## baddeleyite-type HfO$_{2}$, complex of a missing O atom and a missing Hf atom, -2 charge state, on the oxygen site with 3 hafnium neighbors between 2.04 and 2.14 Å
DFT (r2SCAN) results
remark: such values missed their lab check
O 1s XPS binding energy shift from the pristine host (initial-state approximation, one atom 2.2 Å away from the defect center): -0.94 eV
O 1s XPS binding energy shift from the pristine host (initial-state approximation, one atom 2.3 Å away from the defect center): -1.35 eV
O 1s XPS binding energy shift from the pristine host (initial-state approximation, one atom 2.5 Å away from the defect center): -1.17 eV
O 1s XPS binding energy shift from the pristine host (initial-state approximation, one atom 2.6 Å away from the defect center): -1.05 eV
O 1s XPS binding energy shift from the pristine host (initial-state approximation, one atom 3.0 Å away from the defect center): -0.07 eV
initial-state O 1s core-level binding energy shift relative to pristine bulk for an atom 3.1 Å from the defect center (3rd highest value among 3 inequivalent site types at that distance): -0.35 eV

## quartz (SiO$_{2}$) (space group No. 154), complex of an O interstitial and a Hf atom occupying a Si lattice site, charge state 0
DFT (r2SCAN) results
remark: such values missed their lab check
O 1s BE(defective) − BE(pristine), initial state only, single atom, higher-valued of 2 kinds of site at 2.9 Å from the defect centre: 0.28 eV
Si 2p XPS binding energy shift from the pristine host (initial-state approximation, one atom 2.9 Å away from the defect center): -0.28 eV
O 1s XPS binding energy shift from the pristine host (initial-state approximation, one atom 3.0 Å away from the defect center): 0.02 eV
O 1s XPS binding energy shift from the pristine host (initial-state approximation, one atom 3.4 Å away from the defect center): 0.11 eV
O 1s XPS binding energy shift from the pristine host (initial-state approximation, one atom 3.7 Å away from the defect center): 0.05 eV
Si 2p XPS binding energy shift from the pristine host (initial-state approximation, one atom 3.9 Å away from the defect center): 0.08 eV

## InGaZnO$_{4}$ (space group No. 10), complex of a missing O atom and antisite Zn on the Ga sublattice, Ga/Zn row ordering, q = -1, O site with 2 × Ga at 1.88–2.15 Å and 2 × Zn at 1.97 Å
DFT (r2SCAN) results
remark: such values missed their lab check
O 1s core-electron binding energy shift ΔCEBE referenced to defect-free bulk (initial-state model, mean of 2 atoms at a distance of 4.0 Å from the defect centre): -0.42 eV
O 1s XPS binding energy shift from the pristine host (initial-state approximation, one atom 4.1 Å away from the defect center): -0.43 eV

## α-Al$_{2}$O$_{3}$ (space group No. 167), complex of an O interstitial and a C atom occupying an Al lattice site, charge state -3
DFT (r2SCAN) results
remark: such values missed their lab check
O 1s XPS binding energy shift from the pristine host (initial-state approximation, one atom 2.8 Å away from the defect center): -1.60 eV
O 1s XPS binding energy shift from the pristine host (initial-state approximation, one atom 3.0 Å away from the defect center): -2.48 eV
initial-state ΔE$_{B}$(O 1s), defective minus perfect crystal, for a single atom 3.2 Å from the defect centre (lower signed value of 2 site types there): -2.31 eV
O 1s BE(defective) − BE(pristine), initial state only, single atom, higher-valued of 2 kinds of site at 3.2 Å from the defect centre: -1.01 eV
O 1s XPS binding energy shift from the pristine host (initial-state approximation, one atom 3.5 Å away from the defect center): -0.96 eV

## monoclinic ZrO$_{2}$ (space group No. 14), As atom occupying a Zr lattice site, charge state +1
DFT (r2SCAN) results
remark: such values missed their lab check
initial-state ΔE$_{B}$(O 1s), defective minus perfect crystal, for a single atom 1.8 Å from the defect centre (lower signed value of 2 site types there): 0.73 eV
O 1s BE(defective) − BE(pristine), initial state only, single atom, higher-valued of 2 kinds of site at 1.8 Å from the defect centre: 0.80 eV
initial-state O 1s core-level binding energy shift relative to pristine bulk for an atom 1.9 Å from the defect center (3rd highest value among 3 inequivalent site types at that distance): 0.66 eV
O 1s BE shift vs. defect-free bulk in the initial-state approximation (single atom 1.9 Å from the defect centre, 2nd highest in value of 3 environments at this distance): 0.72 eV
initial-state O 1s core-level binding-energy shift relative to the perfect crystal (single atom 1.9 Å from the defect center, highest value among 3 inequivalent sites at that distance): 0.81 eV
O 1s XPS binding energy shift from the pristine host (initial-state approximation, one atom 2.1 Å away from the defect center): 0.43 eV

## HfZrO$_{4}$ (space group No. 7), complex of interstitial H and a missing Zr atom, polar orthorhombic, layer-by-layer Hf/Zr ordering on (001), defect charge -3
DFT (r2SCAN) results
remark: such values missed their lab check
O 1s XPS binding energy shift from the pristine host (initial-state approximation, one atom 1.5 Å away from the defect center): 0.17 eV
O 1s XPS binding energy shift from the pristine host (initial-state approximation, one atom 2.2 Å away from the defect center): -0.97 eV
initial-state ΔE$_{B}$(O 1s), defective minus perfect crystal, for a single atom 2.5 Å from the defect centre (lower signed value of 2 site types there): -1.16 eV
O 1s BE(defective) − BE(pristine), initial state only, single atom, higher-valued of 2 kinds of site at 2.5 Å from the defect centre: -0.92 eV
O 1s XPS binding energy shift from the pristine host (initial-state approximation, one atom 2.6 Å away from the defect center): -1.09 eV
O 1s XPS binding energy shift from the pristine host (initial-state approximation, one atom 2.7 Å away from the defect center): -1.13 eV

## c-In$_{2}$O$_{3}$, C atom occupying an O lattice site, charge state +2
DFT (r2SCAN) results
remark: such values missed their lab check
O 1s XPS binding energy shift from the pristine host (initial-state approximation, one atom 3.2 Å away from the defect center): 0.87 eV
O 1s XPS binding energy shift from the pristine host (initial-state approximation, one atom 3.3 Å away from the defect center): 0.96 eV
O 1s XPS binding energy shift from the pristine host (initial-state approximation, one atom 3.7 Å away from the defect center): 0.73 eV
O 1s XPS binding energy shift from the pristine host (initial-state approximation, one atom 4.7 Å away from the defect center): 1.15 eV